## amorphous In-Ga-Zn oxide (In:Ga:Zn = 3:1:1), Zn atom (bonded to 4 O at 1.88 to 2.02 Å), defect-free, quenched sample 3
HSE06 on r2SCAN geometries results
remark: such values missed their lab check; a learned potential made the glass
nuclear quadrupole coupling constant C_Q of ⁶⁷Zn: 20.7 MHz

## amorphous InGaZnO₄, Zn atom (bonded to 4 O; 2.73 Å from the defect) at interstitial H (charge -1; as H on metal; nearest metals Zn at 1.7 Å, Ga at 1.7 Å, Zn at 2.7 Å, Ga at 3.2 Å and Ga at 3.2 Å)
HSE06 on r2SCAN geometries results
remark: such values missed their lab check; a learned potential made the glass; usually not the lowest form at this charge
nuclear quadrupole coupling constant C_Q of ⁶⁷Zn: -21.8 MHz

## amorphous InGaZnO_x (In/Ga/Zn molar ratio 1/1/2), Zn atom (bonded to 5 O; to 4 O without the defect; 2.55 Å from the defect) at an O vacancy holding two H (charge +2; as one H on metal and a hydroxyl; the missing O was bonded to 1 In, 1 Ga and 2 Zn; nearest metals In at 2.0 Å, Zn at 2.2 Å, Zn at 2.4 Å, Ga at 2.6 Å and Zn at 3.5 Å)
LAK on r2SCAN geometries results
remark: such values missed their lab check; a learned potential made the glass; includes a lasting rearrangement of the glass
nuclear quadrupole coupling constant C_Q of ⁶⁷Zn: -24.2 MHz

## indium zinc oxide (amorphous, 1 In per 3 Zn), Zn atom (neighbours O at 1.88, 1.90 and 2.39 Å; H at 1.75 Å; nearest metal Zn at 2.70 Å; 1.75 Å from the defect) at an O vacancy holding one H (charge +1; as H on metal; the missing O was bonded to 2 In and 2 Zn; nearest metals In at 2.1 Å, Zn at 2.2 Å, In at 2.5 Å, Zn at 2.7 Å and Zn at 2.7 Å)
LAK on r2SCAN geometries results
remark: such values missed their lab check; a learned potential made the glass; the sign means little, as η is near 1
nuclear quadrupole coupling constant C_Q of ⁶⁷Zn: -39.3 MHz
ηQ: 0.94

## amorphous InGaZnO_x (In/Ga/Zn molar ratio 3/1/2), Zn atom (bonded to 4 O; 3.04 Å from the defect) at interstitial H (charge -1; as a hydroxyl; nearest metals Zn at 2.4 Å, Zn at 2.4 Å, Zn at 2.5 Å, In at 2.8 Å and In at 2.9 Å)
LAK on r2SCAN geometries results
remark: such values missed their lab check; a learned potential made the glass; metals trap two of the electrons, and in HSE06 such forms are almost never as stable as charge +1; the sign means little, as η is near 1
nuclear quadrupole coupling constant C_Q of ⁶⁷Zn: -15.4 MHz

## amorphous InGaZnO_x (In/Ga/Zn molar ratio 1/3/6), Zn atom (bonded to 4 O; to 5 O without the defect; 2.11 Å from the defect) at an O vacancy (charge 0; the missing O was bonded to 1 Ga and 3 Zn; nearest metals Zn at 2.1 Å, Zn at 2.1 Å, Zn at 2.5 Å, Ga at 2.6 Å and Ga at 3.1 Å)
HSE06 on r2SCAN geometries results
remark: such values missed their lab check; a learned potential made the glass
nuclear quadrupole coupling constant C_Q of ⁶⁷Zn: 22.9 MHz

## amorphous InGaZnO_x (In/Ga/Zn molar ratio 2/1/3), Zn atom (bonded to 4 O; 3.92 Å from the defect) at an O vacancy holding one H (charge +1; as H on metal; the missing O was bonded to 2 In, 1 Ga and 1 Zn; nearest metals In at 2.1 Å, In at 2.3 Å, Ga at 2.3 Å, Zn at 3.0 Å and Zn at 3.4 Å)
HSE06 on r2SCAN geometries results
remark: such values missed their lab check; a learned potential made the glass; the sign means little, as η is near 1
nuclear quadrupole coupling constant C_Q of ⁶⁷Zn: -18.6 MHz

## amorphous InGaZnO_x (In/Ga/Zn molar ratio 2/2/1), Zn atom (bonded to 4 O; 2.93 Å from the defect) at interstitial H (charge +1; as a hydroxyl; nearest metals Zn at 2.4 Å, In at 2.4 Å, Zn at 2.6 Å, Ga at 2.7 Å and Zn at 2.9 Å)
HSE06 on r2SCAN geometries results
remark: such values missed their lab check; a learned potential made the glass
nuclear quadrupole coupling constant C_Q of ⁶⁷Zn: -15.6 MHz

## gallium zinc oxide (amorphous, 1 Ga per 1 Zn), Zn atom (bonded to 4 O; 3.67 Å from the defect) at an O vacancy holding one H (charge -1; as H on metal; the missing O was bonded to 1 Ga and 3 Zn; nearest metals Ga at 1.5 Å, Zn at 1.7 Å, Zn at 1.8 Å, Zn at 2.0 Å and Ga at 3.3 Å)
HSE06 on r2SCAN geometries results
remark: such values missed their lab check; a learned potential made the glass; metals trap two of the electrons, and in HSE06 such forms are almost never as stable as charge +1; the sign means little, as η is near 1
nuclear quadrupole coupling constant C_Q of ⁶⁷Zn: -21.3 MHz

## amorphous In-Zn oxide (In:Zn = 1:5), Zn atom (bonded to 4 O at 1.92 to 2.07 Å), defect-free, quenched sample 2
HSE06 on r2SCAN geometries results
remark: such values missed their lab check; a learned potential made the glass
nuclear quadrupole coupling constant C_Q of ⁶⁷Zn: 30.2 MHz

## amorphous InGaZnO_x (In/Ga/Zn molar ratio 1/1/4), Zn atom (bonded to 4 O; 3.61 Å from the defect) at an O vacancy (charge 0; the missing O was bonded to 1 In, 1 Ga and 2 Zn; nearest metals Ga at 1.6 Å, Zn at 1.7 Å, In at 2.4 Å, Zn at 2.6 Å and Zn at 3.3 Å)
r2SCAN results
remark: such values missed their lab check; a learned potential made the glass
nuclear quadrupole coupling constant C_Q of ⁶⁷Zn: 14.4 MHz
ηQ: 0.63